Computed values

Within r2SCAN, BaNi2AsP (space group I4mm) is found to have a bulk modulus of 76 GPa. Within r²SCAN+rVV10, C7H6N6O6 (space group No. 2) is found to have a bulk modulus of 20 GPa. BaSrCa2Zn (space group P4/mmm) was studied in r2SCAN, where its bulk modulus equals 17 GPa. Within r2SCAN, InAlF4 (space group C2/c) is found to have a bulk modulus of 46 GPa.